First-principles data

r²SCAN run on YNbAl₄ (space group F4̄3m) finished: DOS at the Fermi level = 0.087 per eV per atom
r²SCAN run on Lu₅Tl₃ (space group P6₃/mcm) finished: DOS at the Fermi level = 0.98 per eV per atom
r²SCAN run on Fe₄NiRh₅ (space group P4/mmm) finished: DOS at the Fermi level = 0.49 per eV per atom
r²SCAN run on RhPt₂Cu₅ (space group I4/mmm) finished: DOS at the Fermi level = 0.81 per eV per atom
r²SCAN run on SrPd₂AsP (space group I4mm) finished: DOS at the Fermi level = 0.37 per eV per atom
r2SCAN+rVV10 run on SrBi₅O₉ (space group P1) finished: DOS at the Fermi level = 0.044 per eV per atom
r²SCAN run on Ti₃Sn (space group Pm3̄n) finished: DOS at the Fermi level = 0.61 per eV per atom
r²SCAN run on Mg₁₆Zn₁₂Sn (space group Cm) finished: DOS at the Fermi level = 0.32 per eV per atom
r²SCAN run on HfTiNi4 (space group F-43m) finished: DOS at the Fermi level = 0.83 per eV per atom
r²SCAN run on V₂Fe₃Zn (space group P4/mmm) finished: DOS at the Fermi level = 0.65 per eV per atom
r²SCAN run on NiCuAs2 (space group P-3m1) finished: DOS at the Fermi level = 0.34 per eV per atom
r²SCAN run on SrCoIrP₂ (space group I4̄m2) finished: DOS at the Fermi level = 0.44 per eV per atom
r²SCAN run on Fe₂Pt (space group Pnma) finished: DOS at the Fermi level = 0.54 per eV per atom
r²SCAN run on AmZn₃P₃ (space group Cmcm) finished: DOS at the Fermi level = 0.39 per eV per atom
r²SCAN run on MgRh6P4 (space group P-6m2) finished: DOS at the Fermi level = 0.40 per eV per atom
r²SCAN run on Fe₅Ni (space group P4/mmm) finished: DOS at the Fermi level = 0.66 per eV per atom
r²SCAN run on Y2CoSn6 (space group Cmmm) finished: DOS at the Fermi level = 0.40 per eV per atom
r²SCAN run on Mg₄CuZn₂ (space group R3̄m) finished: DOS at the Fermi level = 0.32 per eV per atom
r²SCAN run on ZrZn₁₁Al (space group C2/m) finished: DOS at the Fermi level = 0.24 per eV per atom
r²SCAN run on Ni9Al2As (space group P4/mmm) finished: DOS at the Fermi level = 0.48 per eV per atom
r²SCAN run on hexagonal close-packed titanium finished: DOS at the Fermi level = 0.81 per eV per atom
r²SCAN run on Sc₄Ir₃Al₁₆ (space group P4/mmm) finished: DOS at the Fermi level = 0.21 per eV per atom
r²SCAN run on Ba₂Au₅In₃ (space group Ibam) finished: DOS at the Fermi level = 0.41 per eV per atom
r2SCAN+rVV10 run on Sr₈BiSb₅ (space group I4̄) finished: DOS at the Fermi level = 0.81 per eV per atom